With DFT (PBEsol), we obtain for K4SnTe4 (space group P-43m) a polycrystalline shear modulus in the Voigt-Reuss-Hill approximation of 5.68 GPa, a polycrystalline Young's modulus (Hill) of 14.92 GPa, an elastic tensor component C11 of 25.84 GPa, an elastic tensor component C12 of 7.04 GPa and an elastic tensor component C44 of 4.01 GPa. Calculations on PtNi3GeSi3 (space group Pm) with MACE-MPA-0 (machine-learned potential) yield a polycrystalline shear modulus in the Voigt-Reuss-Hill approximation of 68.21 GPa, a polycrystalline Young's modulus (Hill) of 179.1 GPa, a Voigt-Reuss-Hill Poisson ratio ν_VRH of 0.312, an isotropic aggregate VP of 5.510 km s⁻¹, a transverse acoustic velocity vT in polycrystalline form of 2.877 km s⁻¹ and a θD from elastic constants of 404.5 K. With DFT (PBE), we obtain for Al2S3 (space group R-3c) a polycrystalline shear modulus in the Voigt-Reuss-Hill approximation of 53.59 GPa, a polycrystalline Young's modulus (Hill) of 135.6 GPa, an elastic tensor component C11 of 174.2 GPa, an elastic tensor component C12 of 65.74 GPa and an elastic tensor component C13 of 51.64 GPa. Calculations on tetragonal tin(II) oxide with rev-vdW-DF2 yield a polycrystalline shear modulus in the Voigt-Reuss-Hill approximation of 24.39 GPa, a polycrystalline Young's modulus (Hill) of 60.67 GPa, an elastic tensor component C11 of 93.76 GPa, an elastic tensor component C12 of 83.93 GPa and an elastic tensor component C13 of 14.38 GPa. With PET-MAD-S 1.6+D3(BJ) (machine-learned potential), we obtain for Sc5YN6 (space group #12) a polycrystalline shear modulus in the Voigt-Reuss-Hill approximation of 160.6 GPa, a polycrystalline Young's modulus (Hill) of 375.7 GPa, a Voigt-Reuss-Hill Poisson ratio ν_VRH of 0.170, an isotropic aggregate VP of 9.257 km s⁻¹, a transverse acoustic velocity vT in polycrystalline form of 5.840 km s⁻¹ and a θD from elastic constants of 843.2 K. With GFN1-xTB (tight binding), we obtain for GaAl2As3 (space group I-4m2) a polycrystalline shear modulus in the Voigt-Reuss-Hill approximation of 28.41 GPa, a polycrystalline Young's modulus (Hill) of 74.15 GPa, a Voigt-Reuss-Hill Poisson ratio ν_VRH of 0.305, a calculated Vickers hardness (empirical relation) of 4.290 GPa, an isotropic aggregate VP of 4.854 km s⁻¹ and a transverse acoustic velocity vT in polycrystalline form of 2.571 km s⁻¹. Calculations on ordered AlAs0.5P0.5 (space group #115) with DFT (r2SCAN) yield a polycrystalline shear modulus in the Voigt-Reuss-Hill approximation of 48.28 GPa, a polycrystalline Young's modulus (Hill) of 121.3 GPa, an elastic tensor component C11 of 157.1 GPa, an elastic tensor component C12 of 31.45 GPa and an elastic tensor component C13 of 61.01 GPa. Calculations on ordered ScTa0.5Nb0.5N2 (space group #156) (ordered P3m1 structure with 30% unlike-atom pairs) with PET-OMAD-S (machine-learned potential) yield a polycrystalline shear modulus in the Voigt-Reuss-Hill approximation of 168.1 GPa, a polycrystalline Young's modulus (Hill) of 412.5 GPa, a highest Γ-point phonon frequency of the simulation cell of 680.7 cm-1 and an energy relative to the P-6m2 ordering with 40% unlike pairs of 84.34 meV atom⁻¹. Calculations on Ga2AlPSb2 (space group #44) with PET-OMat-S (machine-learned potential) yield a polycrystalline shear modulus in the Voigt-Reuss-Hill approximation of 32.68 GPa, a polycrystalline Young's modulus (Hill) of 81.39 GPa, a Voigt-Reuss-Hill Poisson ratio ν_VRH of 0.245, a calculated Vickers hardness (empirical relation) of 4.935 GPa, an isotropic aggregate VP of 4.604 km s⁻¹ and a transverse acoustic velocity vT in polycrystalline form of 2.675 km s⁻¹. With PET-MAD-S 1.6 (machine-learned potential), we obtain for Pb3ZnTe4 (space group #65) a polycrystalline shear modulus in the Voigt-Reuss-Hill approximation of 19.25 GPa, a polycrystalline Young's modulus (Hill) of 49.97 GPa, a Voigt-Reuss-Hill Poisson ratio ν_VRH of 0.298, an isotropic aggregate VP of 2.942 km s⁻¹, a transverse acoustic velocity vT in polycrystalline form of 1.578 km s⁻¹ and a θD from elastic constants of 165.0 K. With DFT (PBE), we obtain for BiVO4 (space group P2/m) a polycrystalline shear modulus in the Voigt-Reuss-Hill approximation of 49.64 GPa, a polycrystalline Young's modulus (Hill) of 133.9 GPa, a Voigt-Reuss-Hill Poisson ratio ν_VRH of 0.348, an isotropic aggregate VP of 5.631 km s⁻¹, a transverse acoustic velocity vT in polycrystalline form of 2.716 km s⁻¹ and a θD from elastic constants of 383.4 K. Calculations on Zr3GeO8 (space group #215) with LAK yield a polycrystalline shear modulus in the Voigt-Reuss-Hill approximation of 95.11 GPa, a polycrystalline Young's modulus (Hill) of 250.5 GPa, a Voigt-Reuss-Hill Poisson ratio ν_VRH of 0.317, an isotropic aggregate VP of 7.763 km s⁻¹ and a transverse acoustic velocity vT in polycrystalline form of 4.018 km s⁻¹. Calculations on MgScLuGe2 (space group #65) with SevenNet-l3i5 (machine-learned potential) yield a polycrystalline shear modulus in the Voigt-Reuss-Hill approximation of 32.75 GPa, a polycrystalline Young's modulus (Hill) of 85.86 GPa, a Voigt-Reuss-Hill Poisson ratio ν_VRH of 0.311, an isotropic aggregate VP of 4.345 km s⁻¹, a transverse acoustic velocity vT in polycrystalline form of 2.276 km s⁻¹ and a θD from elastic constants of 277.1 K. Calculations on silver copper selenide (space group #63) with PBEsol+U yield a polycrystalline shear modulus in the Voigt-Reuss-Hill approximation of 14.43 GPa, a polycrystalline Young's modulus (Hill) of 38.98 GPa, a Voigt-Reuss-Hill Poisson ratio ν_VRH of 0.351, an isotropic aggregate VP of 2.945 km s⁻¹, a transverse acoustic velocity vT in polycrystalline form of 1.412 km s⁻¹ and a θD from elastic constants of 176.7 K. With MACE-MPA-0 (machine-learned potential), we obtain for Co3Fe (space group #221) a polycrystalline shear modulus in the Voigt-Reuss-Hill approximation of 47.11 GPa, a polycrystalline Young's modulus (Hill) of 127.7 GPa, an elastic tensor component C11 of 164.2 GPa, an elastic tensor component C12 of 137.6 GPa, an elastic tensor component C44 of 101.8 GPa and a Voigt-Reuss-Hill Poisson ratio ν_VRH of 0.355. Calculations on Ti2GaB (space group #194) with PET-OMAD-S (machine-learned potential) yield a polycrystalline shear modulus in the Voigt-Reuss-Hill approximation of 62.16 GPa, a polycrystalline Young's modulus (Hill) of 157.2 GPa, an elastic tensor component C11 of 180.2 GPa, an elastic tensor component C12 of 83.45 GPa, an elastic tensor component C13 of 72.59 GPa and an elastic tensor component C33 of 183.8 GPa. Calculations on LuScTi2O7 (space group C2/m) with SevenNet-l3i5 (machine-learned potential) yield a polycrystalline shear modulus in the Voigt-Reuss-Hill approximation of 44.22 GPa, a polycrystalline Young's modulus (Hill) of 119.3 GPa, a highest Γ-point phonon frequency of the simulation cell of 856.8 cm-1, an energy relative to the C2 ordering of -1.140 meV atom⁻¹, a Voigt-Reuss-Hill Poisson ratio ν_VRH of 0.348 and an isotropic aggregate VP of 6.397 km s⁻¹. Calculations on ordered Hg0.5Cd0.5S0.5Te0.5 (space group #160) with Stillinger-Weber (force field) yield a polycrystalline shear modulus in the Voigt-Reuss-Hill approximation of 20.79 GPa, a polycrystalline Young's modulus (Hill) of 54.73 GPa, an elastic tensor component C11 of 76.00 GPa, an elastic tensor component C12 of 34.64 GPa, an elastic tensor component C13 of 34.58 GPa and an elastic tensor component C33 of 88.18 GPa. With PET-OMAD-S (machine-learned potential), we obtain for In10GaPb (space group #5) a polycrystalline shear modulus in the Voigt-Reuss-Hill approximation of 4.68 GPa, a polycrystalline Young's modulus (Hill) of 13.52 GPa, a Voigt-Reuss-Hill Poisson ratio ν_VRH of 0.445, an isotropic aggregate VP of 2.479 km s⁻¹, a transverse acoustic velocity vT in polycrystalline form of 0.778 km s⁻¹ and a θD from elastic constants of 89.59 K. With PET-OMat-S (machine-learned potential), we obtain for CsCl-type AlRh (at the lattice parameters of MnRh) a polycrystalline shear modulus in the Voigt-Reuss-Hill approximation of 83.78 GPa, a polycrystalline Young's modulus (Hill) of 215.2 GPa, an elastic tensor component C11 of 258.0 GPa, an elastic tensor component C12 of 120.5 GPa, an elastic tensor component C44 of 95.63 GPa and a Voigt-Reuss-Hill Poisson ratio ν_VRH of 0.284. With vdW-DF2, we obtain for RuCuAl (space group #216) (remark: doubtful) a polycrystalline shear modulus in the Voigt-Reuss-Hill approximation of 6.68 GPa, a polycrystalline Young's modulus (Hill) of 19.69 GPa, an elastic tensor component C11 of 124.0 GPa, an elastic tensor component C12 of 118.5 GPa, an elastic tensor component C44 of 11.94 GPa and a Voigt-Reuss-Hill Poisson ratio ν_VRH of 0.473. Calculations on LiCuIBr (space group #160) with DFT (PBE) yield a polycrystalline shear modulus in the Voigt-Reuss-Hill approximation of 8.70 GPa, a polycrystalline Young's modulus (Hill) of 23.48 GPa, an elastic tensor component C11 of 41.75 GPa, an elastic tensor component C12 of 19.87 GPa and an elastic tensor component C13 of 16.22 GPa. With r²SCAN+SOC, we obtain for ReO3-type aluminium trifluoride a polycrystalline shear modulus in the Voigt-Reuss-Hill approximation of 85.60 GPa, a polycrystalline Young's modulus (Hill) of 213.6 GPa, an elastic tensor component C11 of 334.1 GPa, an elastic tensor component C12 of 44.44 GPa, an elastic tensor component C44 of 59.33 GPa and a Voigt-Reuss-Hill Poisson ratio ν_VRH of 0.247. With DFT (PBEsol), we obtain for Al2PSb (space group P3m1) a polycrystalline shear modulus in the Voigt-Reuss-Hill approximation of 34.14 GPa, a polycrystalline Young's modulus (Hill) of 87.08 GPa, an elastic tensor component C11 of 113.9 GPa, an elastic tensor component C12 of 43.78 GPa and an elastic tensor component C13 of 32.59 GPa.